Computed values

AgCu4U (space group #216) was studied in DFT-PBEsol (remark: not the ground state), where its volume equals 14 Å3/atom.

Within PET-MAD-S 1.6 (machine-learned potential), AlBIn5P7 (space group #160) is found to have a volume of 23 Å3/atom.

Within DFT-PBEsol, Ti4CoPd (space group P4/mmm) is found to have a volume of 15 Å3/atom.

Ge3PbSi2 (space group #22) was studied in DFT-r2SCAN, where its volume equals 24 Å3/atom.

Within PET-OMat-S (machine-learned potential), MgSe4V2 (space group #12) is found to have a volume of 20 Å3/atom.

HfZrB4 (space group P6/mmm) (-2% biaxial strain in the (10-10) plane) was studied in DFT (LDA), where its volume equals 9 Å3/atom.

Within DFT-PBEsol, BaHgAsF (space group P4/nmm) is found to have a volume of 22 Å3/atom.

Within optB88-vdW, ZrTaSnS6 (space group Cm) is found to have a volume of 22 Å3/atom.